Simulation summary

Formula & Symmetry & Case & Method & Remark & Result \\
\hline
amorphous ternary oxide containing indium and zinc in a mole ratio of 1 to 5 & - & H atom (of a hydroxyl; nearest O at 0.970 and 2.47 Å; its O has Zn at 2.06 Å (which has 4 O), Zn at 2.07 Å (4 O), Zn at 2.09 Å (4 O)) at interstitial H (charge +1; as a hydroxyl; nearest metals Zn at 2.4 Å, Zn at 2.5 Å, Zn at 2.5 Å, Zn at 2.6 Å and Zn at 2.7 Å) & r2SCAN & such values missed their lab check, which had only other elements; a learned potential made the glass; includes a lasting rearrangement of the glass & ²H quadrupole coupling constant C_Q 0.293 MHz; EFG asymmetry parameter η 0.04 \\
Ga₂O₃ with an amorphous structure & - & O atom (bonded to 3 Ga at 1.85 to 1.91 Å), melt-quench model no. 3, without defects & HSE06 on r2SCAN geometries & such values missed their lab check; a learned potential made the glass & nuclear quadrupole coupling constant C_Q of ¹⁷O 5.89 MHz \\
ScZn2 & P63/mmc & - & optB88-vdW//rev-vdW-DF2 & not checked against measurements & enthalpy of formation -0.36 eV per atom \\
reaction Al(CH3CH(CH2)CH3)2(N(CH3)2)* → Al(CH3CH(CH2)CH3)(N(CH3)2)* + CH3CH(CH2)CH3* on Al-terminated γ-TiAl(110) & - & - & RPBE//rev-vdW-DF2 & - & E_TS − E_IS, with the adsorbed reactant as initial state 0.12 eV; saddle-point energy with respect to the gaseous reactant -0.12 eV \\
second transition state in the aqueous cleavage of the Si-Si bond of SiH2-SiH2 in the ring SiH2(SiH2)3 (a cluster model of amorphous silicon) by HF2⁻ & - & 3 further explicit waters, etchant at 1 mol/L, associative path; at this point: Si-Si breaks & ωB97M-V/SMD//B3LYP-D4 & - & WBI(Si–Si_leaving) 0.47; IAO charge on the central Si atom 0.69 e; IAO-derived partial atomic charge on the Si being displaced -0.21 e \\
AlH(PH₃) → Al(PH₃) + H (gas phase) & - & - & ωB97M-V//ωB97X-D3(BJ) & not checked against measurements & bond cleavage energy at 0 K 3.07 eV \\
TiAlN₂ (titanium aluminum nitride) & I4₁/amd & F bound to the Ti vacancy & r2SCAN & not checked against measurements; the lone vacancy reconstructs, with one Al atom moved from its own site to a site of Ti & log10 of the vacancy concentration per host atom required to trap 50% of the F at 100 °C -20.0; log10 of the vacancy concentration per host atom required to trap 50% of the F at 400 °C -11.2; log10 of the vacancy concentration per host atom required to trap 50% of the F at 800 °C -7.1 \\
InGaZnO₄ (indium gallium zinc oxide) & P2/m & substitutional Li on the Zn site, Ga and Zn ordered in rows, charge 0, spin 1/2, about C1 symmetry, nucleus: Ga with 5 O at 1.87 to 2.12 Å, 1.91 Å from the atom with the most spin & PBEsol on HSE06 geometries & - & N↑ − N↓ in the atom's Voronoi cell -0.007 electrons \\